Simulation summary

When a defect pair of a substitutional Zr impurity at the Si site and interstitial O in alpha-quartz silicon dioxide (charge +2, spin 1, about C1 symmetry, nucleus: O with 1 O at 1.22 Å and 1 Si at 1.91 Å, 1.22 Å from the atom with the most spin) is calculated with PBEsol on HSE06 geometries, the a_iso(¹⁷O) is -27.2 MHz, the anisotropic ¹⁷O hyperfine coupling constant b (A∥ = a + 2b) is 30.9 MHz, the quadrupolar coupling constant χ of oxygen-17 is -9.62 MHz and the site spin magnetisation (Voronoi-cell integration) is 0.689 electrons.
When interstitial N next to interstitial N in monoclinic HfO2 (space group P21/c) (charge -1, spin 1/2, about Ci symmetry, nucleus: O with 3 Hf at 2.03 to 2.22 Å and 1 N at 2.18 Å, 2.18 Å from the atom with the most spin, mean of 2 alike) is calculated with PBEsol on HSE06 geometries, the a_iso(¹⁷O) is 1.30 MHz, the anisotropic ¹⁷O hyperfine coupling constant b (A∥ = a + 2b) is 0.24 MHz, the quadrupolar coupling constant χ of oxygen-17 is 1.49 MHz and the site spin magnetisation (Voronoi-cell integration) is -0.002 electrons.